Ta_Ti substitutional defect at the (131) twin boundary in C54-type TiSi2, solute coverage of one atom per 0.73 nm², a < b < c setting by PBEsol (remark: not checked against measurements) → Rice-Wang strengthening energy per solute atom (positive = strengthening, negative = embrittling), solute left at its as-cleaved site 0.62 eV